Simulation summary

1. La5P4S [I4/mmm]: r2SCAN+rVV10 Drude plasma energy ħΩ_p 2.82 eV, Fermi-surface rms average of v_F 6.34 ×10⁵ m/s, figure of merit ρ_0λ 39.7 ×10⁻¹⁶ Ω m², lowest Drude plasma frequency 2.16 eV, ω_p,max 3.09 eV, ρ_0λ along the best axis 33.2 ×10⁻¹⁶ Ω m²
2. Ti4AlCO2 [P63/mmc]: r2SCAN Drude plasma energy ħΩ_p 2.94 eV, Fermi-surface rms average of v_F 2.58 ×10⁵ m/s, figure of merit ρ_0λ 15.8 ×10⁻¹⁶ Ω m², lowest Drude plasma frequency 2.58 eV, ω_p,max 3.10 eV, ρ_0λ along the best axis 14.1 ×10⁻¹⁶ Ω m²
3. V3FeGa2 [Cmmm]: r2SCAN Drude plasma energy ħΩ_p 1.98 eV, Fermi-surface rms average of v_F 2.29 ×10⁵ m/s, figure of merit ρ_0λ 30.5 ×10⁻¹⁶ Ω m², lowest Drude plasma frequency 1.77 eV, ω_p,max 2.14 eV, ρ_0λ along the best axis 26.8 ×10⁻¹⁶ Ω m²
4. NiPdB [Fdd2]: r2SCAN Drude plasma energy ħΩ_p 3.57 eV, Fermi-surface rms average of v_F 3.61 ×10⁵ m/s, figure of merit ρ_0λ 15.5 ×10⁻¹⁶ Ω m², lowest Drude plasma frequency 3.27 eV, ω_p,max 4.04 eV, ρ_0λ along the best axis 13.6 ×10⁻¹⁶ Ω m²
5. Ni5Al6 [Immm]: r2SCAN Drude plasma energy ħΩ_p 5.01 eV, Fermi-surface rms average of v_F 5.42 ×10⁵ m/s, figure of merit ρ_0λ 11.4 ×10⁻¹⁶ Ω m², lowest Drude plasma frequency 4.36 eV, ω_p,max 5.55 eV, ρ_0λ along the best axis 9.58 ×10⁻¹⁶ Ω m²
6. Sc4Zr2N3S3 [C2/c]: r2SCAN Drude plasma energy ħΩ_p 2.84 eV, Fermi-surface rms average of v_F 4.09 ×10⁵ m/s, figure of merit ρ_0λ 26.1 ×10⁻¹⁶ Ω m², lowest Drude plasma frequency 1.16 eV, ω_p,max 3.43 eV, ρ_0λ along the best axis 18.4 ×10⁻¹⁶ Ω m²
7. AlMoSi [Fdd2]: r2SCAN Drude plasma energy ħΩ_p 3.38 eV, Fermi-surface rms average of v_F 3.43 ×10⁵ m/s, figure of merit ρ_0λ 15.5 ×10⁻¹⁶ Ω m², lowest Drude plasma frequency 2.97 eV, ω_p,max 3.67 eV, ρ_0λ along the best axis 13.4 ×10⁻¹⁶ Ω m²
8. Zn6Ti5Sc [C2/m]: r2SCAN Drude plasma energy ħΩ_p 2.22 eV, Fermi-surface rms average of v_F 3.17 ×10⁵ m/s, figure of merit ρ_0λ 33.2 ×10⁻¹⁶ Ω m², lowest Drude plasma frequency 1.81 eV, ω_p,max 2.73 eV, ρ_0λ along the best axis 24.3 ×10⁻¹⁶ Ω m²
9. Pd9Sb2Te [P4/mmm]: r2SCAN Drude plasma energy ħΩ_p 3.36 eV, Fermi-surface rms average of v_F 3.24 ×10⁵ m/s, figure of merit ρ_0λ 15.8 ×10⁻¹⁶ Ω m², lowest Drude plasma frequency 3.35 eV, ω_p,max 3.38 eV, ρ_0λ along the best axis 15.7 ×10⁻¹⁶ Ω m²
10. Ir4NiMo5 [P4/mmm]: r2SCAN Drude plasma energy ħΩ_p 6.23 eV, Fermi-surface rms average of v_F 5.84 ×10⁵ m/s, figure of merit ρ_0λ 8.34 ×10⁻¹⁶ Ω m², lowest Drude plasma frequency 4.22 eV, ω_p,max 7.03 eV, ρ_0λ along the best axis 6.57 ×10⁻¹⁶ Ω m²
11. Pd2Ba5Na [Immm]: r2SCAN Drude plasma energy ħΩ_p 2.15 eV, Fermi-surface rms average of v_F 3.34 ×10⁵ m/s, figure of merit ρ_0λ 38.1 ×10⁻¹⁶ Ω m², lowest Drude plasma frequency 1.86 eV, ω_p,max 2.55 eV, ρ_0λ along the best axis 27.9 ×10⁻¹⁶ Ω m²
12. Ga4AuCu3Sr2 [P-4m2]: r2SCAN Drude plasma energy ħΩ_p 5.44 eV, Fermi-surface rms average of v_F 7.18 ×10⁵ m/s, figure of merit ρ_0λ 12.4 ×10⁻¹⁶ Ω m², lowest Drude plasma frequency 3.93 eV, ω_p,max 6.05 eV, ρ_0λ along the best axis 9.74 ×10⁻¹⁶ Ω m²
13. ordered Zr1.5Ti0.5Zn [Cmmm]: r2SCAN Drude plasma energy ħΩ_p 2.71 eV, Fermi-surface rms average of v_F 2.59 ×10⁵ m/s, figure of merit ρ_0λ 18.5 ×10⁻¹⁶ Ω m², lowest Drude plasma frequency 2.42 eV, ω_p,max 3.18 eV, ρ_0λ along the best axis 14.6 ×10⁻¹⁶ Ω m²
14. CoNi2 [C2/m]: r2SCAN Drude plasma energy ħΩ_p 6.56 eV, Fermi-surface rms average of v_F 4.25 ×10⁵ m/s, figure of merit ρ_0λ 6.76 ×10⁻¹⁶ Ω m², lowest Drude plasma frequency 5.99 eV, ω_p,max 7.28 eV, ρ_0λ along the best axis 5.03 ×10⁻¹⁶ Ω m²
15. SnMn4Ti5 [P4/mmm]: r2SCAN Drude plasma energy ħΩ_p 3.84 eV, Fermi-surface rms average of v_F 3.05 ×10⁵ m/s, figure of merit ρ_0λ 11.4 ×10⁻¹⁶ Ω m², lowest Drude plasma frequency 1.80 eV, ω_p,max 4.52 eV, ρ_0λ along the best axis 8.32 ×10⁻¹⁶ Ω m²
16. SnNb12Sb3 [Pmmm]: r2SCAN Drude plasma energy ħΩ_p 2.37 eV, Fermi-surface rms average of v_F 2.28 ×10⁵ m/s, figure of merit ρ_0λ 23.9 ×10⁻¹⁶ Ω m², lowest Drude plasma frequency 2.20 eV, ω_p,max 2.50 eV, ρ_0λ along the best axis 22.6 ×10⁻¹⁶ Ω m²
17. Ga2VZr2 [P4/mbm]: r2SCAN Drude plasma energy ħΩ_p 1.55 eV, Fermi-surface rms average of v_F 2.49 ×10⁵ m/s, figure of merit ρ_0λ 55.8 ×10⁻¹⁶ Ω m², lowest Drude plasma frequency 1.40 eV, ω_p,max 1.62 eV, ρ_0λ along the best axis 48.5 ×10⁻¹⁶ Ω m²
18. HfTaCu2Ge4 [P4mm]: r2SCAN Drude plasma energy ħΩ_p 3.49 eV, Fermi-surface rms average of v_F 6.74 ×10⁵ m/s, figure of merit ρ_0λ 28.3 ×10⁻¹⁶ Ω m², lowest Drude plasma frequency 1.88 eV, ω_p,max 4.06 eV, ρ_0λ along the best axis 21.3 ×10⁻¹⁶ Ω m²
19. Sr2AgSn8 [P4/mmm]: r2SCAN Drude plasma energy ħΩ_p 5.23 eV, Fermi-surface rms average of v_F 8.23 ×10⁵ m/s, figure of merit ρ_0λ 15.9 ×10⁻¹⁶ Ω m², lowest Drude plasma frequency 4.84 eV, ω_p,max 5.42 eV, ρ_0λ along the best axis 15.3 ×10⁻¹⁶ Ω m²
20. Nb8V2Mo [C2/m]: r2SCAN Drude plasma energy ħΩ_p 3.57 eV, Fermi-surface rms average of v_F 2.82 ×10⁵ m/s, figure of merit ρ_0λ 12.1 ×10⁻¹⁶ Ω m², lowest Drude plasma frequency 3.23 eV, ω_p,max 4.00 eV, ρ_0λ along the best axis 9.93 ×10⁻¹⁶ Ω m²
21. PdMgSrSi2 [I-4m2]: r2SCAN Drude plasma energy ħΩ_p 4.43 eV, Fermi-surface rms average of v_F 7.03 ×10⁵ m/s, figure of merit ρ_0λ 18.3 ×10⁻¹⁶ Ω m², lowest Drude plasma frequency 4.35 eV, ω_p,max 4.47 eV, ρ_0λ along the best axis 18.1 ×10⁻¹⁶ Ω m²
22. PtLa2Si [P21/m]: r2SCAN Drude plasma energy ħΩ_p 2.40 eV, Fermi-surface rms average of v_F 3.43 ×10⁵ m/s, figure of merit ρ_0λ 31.3 ×10⁻¹⁶ Ω m², lowest Drude plasma frequency 2.10 eV, ω_p,max 2.54 eV, ρ_0λ along the best axis 27.7 ×10⁻¹⁶ Ω m²
23. MnAg6Br12 [R-3]: r2SCAN+U+rVV10 Drude plasma energy ħΩ_p 1.21 eV, Fermi-surface rms average of v_F 1.56 ×10⁵ m/s, figure of merit ρ_0λ 56.2 ×10⁻¹⁶ Ω m², lowest Drude plasma frequency 0.73 eV, ω_p,max 1.39 eV, ρ_0λ along the best axis 44.2 ×10⁻¹⁶ Ω m²
24. CoMn3Ta4 [Pmmm]: r2SCAN Drude plasma energy ħΩ_p 4.06 eV, Fermi-surface rms average of v_F 5.58 ×10⁵ m/s, figure of merit ρ_0λ 17.4 ×10⁻¹⁶ Ω m², lowest Drude plasma frequency 3.69 eV, ω_p,max 4.26 eV, ρ_0λ along the best axis 15.7 ×10⁻¹⁶ Ω m²